First-principles data

HSE06 hybrid DFT run on CsK2OCl (space group P4/mbm) finished: theoretical density = 2.863 g/cm^3, average distance from each atom to its closest neighbor = 2.862 Å, cell length a = 7.225 Å, lattice parameter c = 5.835 Å, avg. distance from Cs to its 2 NNs = 2.917 Å
r2SCAN meta-GGA run on TlHgInBrCl5 (space group P1) finished: theoretical density = 4.557 g/cm^3, average distance from each atom to its closest neighbor = 2.622 Å, cell length a = 6.751 Å, cell parameter along the b axis = 6.825 Å, lattice parameter c = 6.971 Å, avg. distance from Cl to its 2 NNs = 2.632 Å
r2SCAN meta-GGA run on Y4Ni8AlGaGe6 (space group I-42m) finished: theoretical density = 7.158 g/cm^3, average distance from each atom to its closest neighbor = 2.496 Å, cell length a = 5.677 Å, lattice parameter c = 19.55 Å, avg. distance from Ga to its 4 NNs = 2.390 Å, avg. distance from Al to its 4 NNs = 2.387 Å
DFT (PBEsol) run on Co4NiAg3 (space group Cmmm) finished: theoretical density = 10.02 g/cm^3, average distance from each atom to its closest neighbor = 2.565 Å, cell length a = 7.376 Å, cell parameter along the b axis = 7.701 Å, lattice parameter c = 3.605 Å, avg. distance from Ni to its 12 NNs = 2.595 Å